Simulation summary

The removal of one surface atom as InBr(g) on initially bare InP(110), after adsorbing 2.0 HBr per nm² (1.47 nm² cell) was studied in rev-vdW-DF2//r²SCAN+rVV10 (remark: not checked against measurements; an upper bound), where its removal energy (at the easiest site found, with any ligands taken from the surface) equals 2.35 eV.
Within r²SCAN+rVV10//rev-vdW-DF2, the reaction cyclo[C(CH2CH3)(SiI2)CHCHCHCH]* → cyclo[C(CH2CH3)(SiI)CHCHCHCH]* + I* on Si-terminated CoSi2(111) (remark: not checked against measurements) is found to have a reaction energy (each species adsorbed separately) of -0.61 eV.
I in place of one Ru atom 4.2 Å below the Ru/Si-terminated CsCl-type RuSi(110) surface was studied in BEEF-vdW on rescaled rev-vdW-DF2 geometries (remark: the same calculation in rev-vdW-DF2 missed its lab check on pure metals), where its substitution energy (I taken from gaseous HI minus ½ H2, Ru returned to solid Ru) equals 7.64 eV.
Within r²SCAN+rVV10//rev-vdW-DF2, CH3_ad → CH2_ad + H_ad on the (010) facet of ScSi terminated by both Sc and Si (axis lengths c < a < b) (remark: not checked against measurements; the program warned about an electronic state) is found to have a reaction energy (each species adsorbed separately) of 0.65 eV.
an isolated Ne⁰–La⁰ atom pair (lowest electronic state found, positive if the La end is positive) was studied in scalar-relativistic r²SCAN, where its dipole moment (3 Å apart) equals -0.78 D.
Within ωB97X-D3(BJ), the gas-phase reaction HfCl4 + cyclo[NHSiH2NHSiH2] → Hf(cyclo[NSiH2NHSiH2])Cl3 + HCl (second reactant: a molecular model of a silazane ring of two Si; surface modeled: silicon nitride) is found to have a Hf-N distance (new bond in the first product) of 1.97 Å, a Hf-N Mayer bond order (new bond in the first product) of 1.16, a Hirshfeld charge on the Hf in the first product of 0.70 e, a H-Cl distance (new bond in the second product) of 1.28 Å and a H-Cl Mayer bond order (new bond in the second product) of 0.99.
Within r²SCAN ΔSCF on r²SCAN+rVV10 geometries, an In atom (bonded to 3 C, and to O of the surface) of intact adsorbed InMe3 on amorphous Al2O3 with 7.2 OH per nm² (coverage 0.90 per nm²) (remark: its lab check passed, but had no case like this; one small patch, and a learned potential made the glass; the surface is metastable, as it has a lower form; its calibration, in a metal, may not carry over; at best metastable, as a reacted form is lower; a bond of the surface opens) is found to have a core-level In 3d5/2 binding energy (from the vacuum level of the adsorbate-free surface, calibrated to one measured line) of 448.51 eV.
Within transition-state theory on ωB97M-V//r²SCAN+rVV10, the reaction N-H* + HfCp(OMe)3 → N-Hf(C5H5)(OMe)2* + MeOH (HfCp(OMe)3 = (cyclopentadienyl)trimethoxohafnium) at a full inhibitor layer of acetic acid (bound by AcOH + NH2* → C2H3O2* + NH3; 4.3 per nm²), less one molecule per cell, on amorphous Si3N4 with 4.3 NH2 and 4.3 NH per 100 Å² of surface (1.16 nm² cell, gas at 10 Pa) (remark: not checked against measurements; its edge-sharing tetrahedra may be unusually reactive; one patch of a glass that a learned potential made; the slab has a lower form; with estimated vibrations) is found to have a log10 of the net rate per site in s⁻¹, ignoring competing reactions (150 °C) of -3.9, a log10 of the net rate per site in s⁻¹, ignoring competing reactions (250 °C) of -4.4 and a log10 of the net rate per site in s⁻¹, ignoring competing reactions (350 °C) of -4.8.
The reaction OH* + AcOH → OAc* + H2O (AcOH = acetic acid) on native copper oxide modeled as Cu2O(100) with 5.6 bridging OH nm⁻² (1.43 nm² cell, gas at 10 Pa) was studied in transition-state theory on HSE06-D3(BJ)//r²SCAN+rVV10 (remark: not checked against measurements), where its log10 of the rate constant of desorption of the gaseous product in s⁻¹ (250 °C) equals 12.8.
Within LAK ΔSCF on r²SCAN geometries, the metal atom (of those within 4 Å) whose 1s level changes most at an O vacancy (charge +2) in amorphous InGaZnO_x (In/Ga/Zn molar ratio 10/1/1) (remark: not checked against measurements; a learned potential made the glass; some sites aren't minima in HSE06; some sites include a lasting rearrangement of the glass) is found to have a scatter (1σ) of the core-level In 3d binding-energy shift (over 16 sites where that is In) of 0.27 eV.
Within r²SCAN + one-dimensional multiphonon theory with HSE06 coupling, a F dopant on a N site (F(N)) in gallium nitride (net spin 0 μB at charge +2 and 1 μB at charge +1) (remark: one charge is never the lowest (negative U); one vibration describes it poorly; such values missed their lab check badly, and real capture can be far faster) is found to have a direct multiphonon capture cross-section at 300 K (hole capture at charge +1) of 1.8e-21 cm².
Sb on the Si site at the (114)[1-10] symmetric tilt grain boundary in C11b MoSi2 (substituting for Si 3.5 Å from the boundary plane, one solute atom per 0.81 nm²) was studied in DFT-r2SCAN (remark: not checked against measurements), where its segregation energy from a substitutional site in bulk MoSi2 (negative if bound) equals -0.11 eV.
the dissociation of adsorbed Al(C2H5)3 into adsorbed Al(C2H5)2 and C2H5 on Cu-precovered, Al-terminated θ-CuAl2(001) (21.9 Cu/nm²) (1.46 nm² cell) was studied in optB88-vdW//rev-vdW-DF2 (remark: the same calculation in rev-vdW-DF2 missed its lab check on clean surfaces' barriers; the layer has a lower arrangement that the search missed; the surface itself rearranges; counts from the reactant's rearranged layer; the layer is metastable), where its energy of the transition state relative to the gas-phase reactant equals -1.56 eV and its energy of the transition state less that on the clean surface, both relative to the gas equals -0.50 eV.
Within optB88-vdW//rev-vdW-DF2, the reaction Ti(N(CH3)2)2Cl* → Ti(N(CH3)2)2* + Cl* on Si-terminated C49-TiSi2(021) (axes a < c < b) (remark: the same calculation in rev-vdW-DF2 missed its lab check) is found to have an activation barrier from the adsorbed reactant of 0.58 eV.
the reaction Ru(cyclo[CCHCHCHCHCH])(chd)* → Ru(chd)* + cyclo[CCHCHCHCHCH]* on Al-terminated RuAl(100) (chd: 1,3-cyclohexadiene) was studied in harmonic transition-state theory on RPBE//rev-vdW-DF2 (remark: the saddle has no imaginary mode on a rigid slab), where its log10 of the forward rate constant in s⁻¹ (200 °C) equals 3.5, its log10 of the forward rate constant in s⁻¹ (300 °C) equals 5.1, its log10 of the forward rate constant in s⁻¹ (400 °C) equals 6.2 and its log10 of the backward rate constant in s⁻¹ (300 °C, per site at unit coverages) equals 0.5.
Within TASK on r²SCAN+rVV10 geometries, a shorted capacitor of polar (Pca21) Hf0.5Zr0.5O2 (001) between W(110) electrodes (8 cation planes thick, ordered alloy, bcc W strained to fit the film, abrupt single-domain model, polarization counted from cubic fluorite, with 1 O added for each outermost cation at its top interface) (remark: not checked against measurements; such voltages were far off in lab checks, mostly with the wrong sign) is found to have a built-in voltage (top electron barrier minus bottom, at zero displacement field) of 0.11 V.
The reaction PH2* → PH* + H* (decomposition of an adsorbed fragment; the group's H moves to a surface Si atom that is two bonds from its site, and its P atom bonds to a surface Si atom that is two bonds from its site) at the two atoms of one dimer (Si-PH2 and Si-H) on otherwise clean 2×1-reconstructed Si(001) under an in-plane strain of +3.0% (2.51 nm² cell) was studied in r²SCAN+rVV10 (remark: not checked against measurements; a bare dimer is flat rather than buckled in some state; on this stretched face a flat dimer may be lower), where its reaction energy (to the product, at the best site found) equals -0.65 eV.
Within r²SCAN+rVV10, the reaction Cl* + H* → HCl(g) (recombinative desorption) at neighbouring atoms of two dimers in one row (Si-Cl and Si-H) on otherwise clean Si(001) 2×1 surface with one substitutional As atom dimerised with the first atom (2.36 nm² cell) (remark: the saddle may be that of another motion) is found to have a Cl-H distance at the transition state (a bond that the reaction forms) of 1.29 Å, a Si-H distance at the transition state (a bond that the reaction breaks) of 4.17 Å, a Si-Cl distance at the transition state (a bond that the reaction breaks) of 2.77 Å and a lower bound on the transition state's imaginary frequency of 101 cm-1.
Within ωB97X-D3(BJ), gaseous SeMe(SMe)⁻ (doublet, anion of: (methanethiolato)(methyl)selenium) is found to have a Hirshfeld charge on the Se atom of -0.34 e, a Hirshfeld charge on the methyl ligand of -0.15 e, a Hirshfeld charge on the methanethiolato ligand of -0.51 e, a Hirshfeld spin population on the Se atom of 0.50, a Hirshfeld spin population on the methyl ligand of 0.03 and a Hirshfeld spin population on the methanethiolato ligand of 0.47.
interstitial H in amorphous In-Ga-Zn oxide (In:Ga:Zn = 3:2:1) (174-atom sample no. 4, Fermi level at the conduction band minimum, against ½H2) was studied in DFT-HSE06 (remark: a learned potential made the glass; the activation energy is too high, to judge by measurements), where its lowest formation energy plus long-range migration barrier (charge +1) equals -0.01 eV.
Within r²SCAN on r²SCAN+rVV10 geometries, a surface O atom (bonded to 3 Mo, and to Si of the adsorbate; 0.3 Å above the adsorbate-free surface's top heavy atom) beside reacted SiMe3(OEt) (split into C3H9Si (on O) and C2H5O (on Mo)) on p(2×1)-O/Mo(110) (0.5 ML, threefold hollow) (coverage 0.89 per nm²) (remark: other products may be lower) is found to have a Bader charge of O (ground state) of -1.43 e and a Bader charge of O (with the core hole, counting its charge) of -0.91 e.
an isolated pair of neutral N and Rb atoms (lowest electronic state found, the interaction energy over the bare nuclei's repulsion) was studied in scalar-relativistic r²SCAN (remark: not checked against measurements), where its screening function (0.45 Å apart) equals 0.0922, its screening function (0.5 Å apart) equals 0.0761, its screening function (0.6 Å apart) equals 0.0536, its screening function (0.7 Å apart) equals 0.0380, its screening function (0.8 Å apart) equals 0.0261 and its screening function (0.9 Å apart) equals 0.0175.
an AsGaIn≡As• centre near the interface of Al2O3 on As-terminated In0.5Ga0.5As(001) (1.4 Å into the In0.5Ga0.5As from interface 2, the lower As-terminated (001) face of In0.5Ga0.5As against Al2O3, total charge 0, reaction: As• + NH3 → As-NH2 + H) was studied in HISS (remark: one path at one site in one model; the bonds that change differ from those named; the released atom ends up bonded, not free; not checked against measurements), where its energy of the initial state relative to the neutral dangling bond alone and NH3 in the gas equals -0.89 eV and its energy of the transition state relative to the neutral dangling bond alone and NH3 in the gas equals 0.11 eV.
Within HSE06+rVV10 on r²SCAN+rVV10 geometries, one In atom on free-standing monolayer 1H-MoTe2 with two Te vacancies, one in each face and as close as they can be (remark: not checked against measurements; the top is a crossing of two electronic states; assumes that the spin changes freely; leaving the opening costs more) is found to have a barrier to pass through the sheet from where it lands of 0.47 eV and a barrier to pass through the sheet from its deepest site of 1.25 eV.